Calculated properties

Within rev-vdW-DF2, BiSbS₃ (P3m1, trigonal) is found to have a volume per atom of 25.7 Å^3/atom.
Within PBE+D3(BJ), ordered Al₀.₅In₀.₅CuO₂ (P3̄m1, trigonal) (ε_biax = -1.6% in the (0001) plane) is found to have a volume per atom of 11.7 Å^3/atom.